oxygen vacancy near the a-SiO<sub>2</sub>/a-InGaZnO<sub>4</sub> interface, 6.3 Å into the amorphous InGaZnO4 from interface 2, total charge 0, reaction: the O vacancy + H2 → 2 H on its cations | r2SCAN+rVV10 (remark: one path at one site in one model; not checked against measurements) | energy of the transition state relative to the neutral site alone and H2 in the gas: 1.15 eV
O vacancy near the interface of monoclinic HfO<sub>2</sub>(001) on amorphous SiO<sub>2</sub>, 5.9 Å into the monoclinic HfO2 from interface 1, total charge 0, reaction: among the atoms of the O vacancy + H2, a step that breaks Hf-H, Hf-H and Hf-H and forms Hf-H and Hf-H | r2SCAN+rVV10 (remark: one path at one site in one model; a more direct path may be much lower; not checked against measurements) | energy of the transition state relative to the neutral site alone and H2 in the gas: -0.86 eV
oxygen vacancy near the a-Al<sub>2</sub>O<sub>3</sub>/a-InGaZn<sub>4</sub>O<sub>7</sub> interface, 2.6 Å into the amorphous InGaZn4O7 from interface 2, total charge 0, reaction: the O vacancy + H2 → 2 H on its cations | r2SCAN+rVV10 (remark: one path at one site in one model; not checked against measurements) | energy of the transition state relative to the neutral site alone and H2 in the gas: 1.59 eV | energy of the final state relative to the neutral site alone and H2 in the gas: 0.40 eV
regular Zn-O bonding site near the all-amorphous interface of HfO<sub>2</sub> on InGaZnO<sub>4</sub>, 0.4 Å into the amorphous HfO2 from interface 1, total charge 0, reaction: Zn-O + H2 → Zn-H + H-O | RPBE (remark: one path at one site in one model; not checked against measurements) | energy of the transition state relative to the neutral site alone and H2 in the gas: 2.56 eV
regular Si-N bond near the interface of nitrided SiO2 on Si(001), 1.5 Å into the amorphous SiO2 from interface 1, total charge 0, reaction: Si-N + H2 → Si-H + H-N | RPBE (remark: one path at one site in one model; may include a change elsewhere in the stack; not checked against measurements) | energy of the transition state relative to the neutral site alone and H2 in the gas: 2.60 eV | energy of the final state relative to the neutral site alone and H2 in the gas: 0.87 eV
oxygen vacancy near the a-Al<sub>2</sub>O<sub>3</sub>/a-InGa<sub>3</sub>Zn<sub>2</sub>O<sub>8</sub> interface, 0.8 Å into the amorphous InGa3Zn2O8 from interface 2, total charge 0, reaction: the O vacancy + H2 → 2 H on its cations | HISS (remark: one path at one site in one model; not checked against measurements) | energy of the transition state relative to the neutral site alone and H2 in the gas: 1.00 eV | energy of the final state relative to the neutral site alone and H2 in the gas: -0.60 eV
oxygen vacancy near the interface of silicon (001) with Si<sub>4</sub>O<sub>5</sub>N<sub>2</sub>, 4.7 Å into the amorphous Si4O5N2 from interface 1, total charge 0, reaction: among the atoms of Si-Si + H2, a step that breaks H-H and forms Si-H and Si-H | DFT-r2SCAN (remark: one path at one site in one model; a more direct path may be much lower; may include a change elsewhere in the stack; not checked against measurements) | energy of the transition state relative to the neutral site alone and H2 in the gas: 1.28 eV
regular In-O bonding site near the all-amorphous interface of HfO<sub>2</sub> on In<sub>2</sub>O<sub>3</sub>, 0.5 Å into the amorphous In2O3 from interface 1, total charge 0, reaction: among the atoms of In-O + H2, a step that breaks In-O, In-O, In-O, In-O, In-O, In-O and H-H and forms In-O, In-O, In-O, In-H, In-H, In-O, In-O, In-O and O-H | r2SCAN+rVV10 (remark: one path at one site in one model; a more direct path may be much lower; not checked against measurements) | energy of the transition state relative to the neutral site alone and H2 in the gas: 1.82 eV